DFT results

Q: What does r2SCAN+rVV10 give for monoclinic P$_{2}$Se$_{3}$ in P2$_{1}$/c, No. 14?
A: The monolayer thickness excluding van der Waals radii is 2.68 angstrom, the repeat distance per layer in the bulk is 4.98 angstrom and the shortest interlayer contact distance d$_{min}$ is 3.39 angstrom.

Task: estimate the r2SCAN+rVV10 result for monoclinic VTiSe$_{4}$ in C2/m, No. 12.
Answer: monolayer thickness excluding van der Waals radii 3.11 angstrom, repeat distance per layer in the bulk 6.10 angstrom and shortest interlayer contact distance d$_{min}$ 3.61 angstrom

Q: What does r2SCAN+rVV10 give for monoclinic As$_{2}$SeS$_{2}$ in P2$_{1}$/c, No. 14?
A: The monolayer thickness excluding van der Waals radii is 3.46 angstrom, the repeat distance per layer in the bulk is 4.28 angstrom and the shortest interlayer contact distance d$_{min}$ is 3.45 angstrom.

Task: estimate the r2SCAN+rVV10 result for monoclinic MnNiTe$_{4}$ in P2/m, No. 10.
Answer: monolayer thickness excluding van der Waals radii 3.06 angstrom, repeat distance per layer in the bulk 5.58 angstrom and shortest interlayer contact distance d$_{min}$ 3.50 angstrom

Task: estimate the r2SCAN+rVV10 result for orthorhombic AuPd$_{2}$F$_{11}$ in Ibam, No. 72.
Answer: monolayer thickness excluding van der Waals radii 4.29 angstrom, repeat distance per layer in the bulk 5.21 angstrom and shortest interlayer contact distance d$_{min}$ 2.55 angstrom

Q: What does r2SCAN+rVV10 give for hexagonal WS$_{2}$ in P6$_{3}$/mmc, No. 194?
A: The monolayer thickness excluding van der Waals radii is 3.12 angstrom, the single-layer strain on separation from the parent crystal is 0.0 %, the repeat distance per layer in the bulk is 6.25 angstrom and the shortest interlayer contact distance d$_{min}$ is 3.62 angstrom.

Task: estimate the r2SCAN+rVV10 result for tetragonal Hf$_{2}$La$_{2}$O$_{5}$Te$_{2}$ in I4/mmm, No. 139.
Answer: monolayer thickness excluding van der Waals radii 10.83 angstrom, single-layer strain on separation from the parent crystal -0.4 %, repeat distance per layer in the bulk 13.39 angstrom and shortest interlayer contact distance d$_{min}$ 3.95 angstrom

Task: estimate the r2SCAN+rVV10 result for CrSb3S8 in R-3m.
Answer: monolayer thickness excluding van der Waals radii 3.11 angstrom, single-layer strain on separation from the parent crystal 0.0 %, repeat distance per layer in the bulk 5.87 angstrom and shortest interlayer contact distance d$_{min}$ 3.50 angstrom

Q: What does r2SCAN+rVV10 give for monoclinic SrH$_{4}$P$_{2}$O$_{4}$ in C2/c, No. 15?
A: The monolayer thickness excluding van der Waals radii is 6.08 angstrom, the repeat distance per layer in the bulk is 7.61 angstrom and the shortest interlayer contact distance d$_{min}$ is 2.23 angstrom.

Q: What does r2SCAN+rVV10 give for triclinic VYSe$_{4}$ in P-1, No. 2?
A: The monolayer thickness excluding van der Waals radii is 5.44 angstrom, the repeat distance per layer in the bulk is 7.14 angstrom and the shortest interlayer contact distance d$_{min}$ is 3.52 angstrom.

Q: What does r2SCAN+rVV10 give for rhombohedral PaHBrCl in R3m, No. 160?
A: The monolayer thickness excluding van der Waals radii is 3.93 angstrom, the single-layer strain on separation from the parent crystal is 0.0 %, the repeat distance per layer in the bulk is 6.95 angstrom and the shortest interlayer contact distance d$_{min}$ is 3.75 angstrom.

Task: estimate the r2SCAN+rVV10 result for FeTaSe4 in Pmn21.
Answer: monolayer thickness excluding van der Waals radii 3.44 angstrom, repeat distance per layer in the bulk 6.21 angstrom and shortest interlayer contact distance d$_{min}$ 3.59 angstrom